Task: estimate the LAK on r2SCAN geometries result for an O atom (bonded to 3 In and 1 Ga; 3.38 Å from the defect) at an O vacancy holding two H (charge 0; as two H on metals; the missing O was bonded to 2 In and 2 Zn; nearest metals Zn at 2.0 Å, In at 2.1 Å, In at 2.2 Å, Zn at 2.5 Å and Zn at 3.4 Å) in amorphous multicomponent oxide with In, Ga and Zn cations in a mole ratio of 2:1:1 (remark: such values missed their lab check; a learned potential made the glass).
Answer: ¹⁷O QCC (C_Q) -3.46 MHz

Task: estimate the PBE0-D3(BJ)//ωB97X-D3(BJ) result for the reaction SiFBr<sub>2</sub>I(g) + e⁻ → SiFBrI⁺(g) + Br⁻(g) + e⁻ (remark: not checked against measurements).
Answer: thermodynamic threshold energy at 0 K 8.33 eV

Q: What does RPBE//rev-vdW-DF2 give for the formation of CH<sub>2</sub>CN* and CH<sub>2</sub>* from CH<sub>2</sub>C(CH<sub>2</sub>)N* on the Ni/Si-terminated (111) facet of NiSi already carrying 13.0 Si adatoms per nm² (slab area 1.16 × 10⁻¹⁴ cm² per cell) (remark: the surface itself rearranges)?
A: The transition-state energy relative to the adsorbed reactant is 2.53 eV, the activation barrier for the back reaction starting from separately adsorbed products is 2.33 eV and the difference in gas-referenced transition-state energy between the covered and clean surfaces (covered − clean) is 0.78 eV.

Task: estimate the r²SCAN result for a Ga atom (bonded to 4 O; 2.78 Å from the defect) at an O vacancy holding one H (charge -1; as H on metal; the missing O was bonded to 2 In and 2 Zn; nearest metals In at 1.7 Å, Zn at 1.8 Å, In at 2.1 Å, Zn at 2.3 Å and Ga at 3.4 Å) in InGaZnO<sub>4</sub> (amorphous, low density, 5.24 g/cm³) (remark: such values missed their lab check; a learned potential made the glass; it may ionize in a larger cell; metals trap two of the electrons, and in HSE06 such forms are almost never as stable as charge +1).
Answer: ⁷¹Ga C_Q 25.5 MHz and EFG asymmetry parameter η 0.86

Task: estimate the ωB97M-V//ωB97X-D3(BJ) result for the gas-phase dissociation Ir(acac)(CO)⁺ → Ir(CO) + acac⁺ (rearranged) (acac: acetylacetonato) (remark: not checked against measurements).
Answer: D(0 K) 4.46 eV

Q: What does B2GP-PLYP-D3(BJ)//ωB97X-D3(BJ) give for gaseous Co(O)H2 (name: dihydridooxocobalt) (remark: not checked against measurements; spin-contaminated; a species has a lower, rearranged form; a ground state's spin is unsure; the neutral has a lower form)?
A: The adiabatic electron affinity E<sub>ea</sub> is 2.73 eV.

Task: estimate the r2SCAN+rVV10 result for a t-ZrO<sub>2</sub> (101) slab in vacuum (P42/nmc, 5 cation layers) (indexed with a = 3.6 Å, b = 3.6 Å, c = 5.2 Å, 4 × (O → NH) per 45 Å² on each surface) (remark: not checked against measurements).
Answer: mean nearest-neighbor cation–anion distance in cation layer 1 from the surface (two-face average) 2.183 angstrom, mean nearest-neighbor cation–anion distance in cation layer 2 from the surface (two-face average) 2.167 angstrom and mean nearest-neighbor cation–anion distance in cation layer 3 from the surface (two-face average) 2.166 angstrom

Task: estimate the ωB97M-V/SMD//B3LYP-D4 result for the aqueous reaction HOCl + Ge(OH)2(GeH3)2 → HCl + Ge(OH)2(GeH3)(OGeH3) (undissociated molecules at 1 mol/L in pure water, no explicit solvent) (remark: checked against only a few measurements).
Answer: ΔG at 25 °C -293.3 kJ/mol and electronic energy of reaction -296.0 kJ/mol

Q: What does r2SCAN+rVV10 give for Rh ad-cluster of 2 atoms on Si(110) with full H termination, one H to each top Si atom (putative ground state, reactive adsorption included) (remark: it reacts with the surface, and a lower structure may well be missing)?
A: The shortest Rh-Rh distance in the cluster is 2.75 angstrom, the min. distance to a surface hydrogen atom is 1.62 angstrom, the cluster net spin magnetic moment from Hirshfeld analysis is 0.0 Bohr magnetons and the metal–support adhesion energy of the whole cluster, with the free cluster held in its adsorbed shape (positive if bound) is 7.71 eV.

Task: estimate the vdW-DF2 result for H<sub>2</sub>/(2×1)-O/W(110) with half a monolayer of threefold-site O (coverage 0.88 per nm², reacted: split into 2 × H (on W), 1 H-H bond opened) (remark: not checked against measurements; other products may be lower).
Answer: reactive chemisorption energy, gas-phase reference (negative = exothermic) -0.39 eV

Task: estimate the PBEsol on r2SCAN+rVV10 geometries result for perovskite-phase SrTiO<sub>3</sub> with 1 indium and 1 tantalum co-substituted for titanium in every 4 formula units (most stable configuration found, fully relaxed, P1 symmetry, pseudocubic a ≤ b ≤ c) (remark: this method missed its lab check).
Answer: a-axis high-frequency permittivity ε<sub>∞</sub> 5.14, high-frequency dielectric constant along b 5.15 and high-frequency dielectric constant along c 5.19

Task: estimate the r2SCAN+rVV10 on rev-vdW-DF2 geometries result for an ordered monolayer of the thiol C12H10S (R-SH → RS* + ½ H2, R = biphenyl-4-yl) on bare Mo(110) (3.58 molecules per nm², 1 per cell) (remark: this kind of calculation missed its lab check; such changes were mostly too negative).
Answer: work function change upon coating -1.28 eV

Q: What does r2SCAN+rVV10 give for a C atom (in a molecule with no bond to the surface; bonded to 3 H and C; one of 2 alike) of intact adsorbed 3-hexyne on amorphous SiO2 with 4.1 OH per nm² (coverage 0.69 per nm²) (remark: one small patch, and a learned potential made the glass; the surface is metastable, as it has a lower form)?
A: The internuclear distance of the carbon-hydrogen bond is 1.09 angstrom, the d_C-C is 1.53 angstrom and the height z (z = 0 at the top heavy atom of the adsorbate-free surface) is -0.7 angstrom.

Task: estimate the CCSD(T)//PBE0-D3(BJ) result for the gas-phase reaction Al(EtCp) → AlH + cyclo[C(CHCH3)CHCHCHCH] (remark: the same calculation in ωB97M-V missed its lab check on main-group barriers; the saddle lies below the separated products).
Answer: single-step activation enthalpy at 298 K 211.7 kJ/mol

Task: estimate the r2SCAN+rVV10 result for a surface Ru atom (bonded to 9 Ru, and to W of the adsorbate; level with the adsorbate-free surface's top heavy atom) beside reacted WOCl4 (split into Cl3OW (on Ru) and Cl (on Ru)) on adsorbate-free Ru(0001) (areal coverage of 0.99 per square nanometer) (remark: other products may be lower).
Answer: Ru-Ru bond length (min) 2.55 angstrom, Ru-Ru bond length (max) 2.81 angstrom and Ru–W bond length to the adsorbate 2.44 angstrom

Q: What does PBEsol give for AlN in the NaCl (B1) structure containing 25% zinc and 25% titanium on the metal sites (zero pressure, one Al<sub>24</sub>Zn<sub>12</sub>Ti<sub>12</sub>N<sub>48</sub> SQS) (remark: not checked against measurements)?
A: The lattice parameter a is 4.165 angstrom.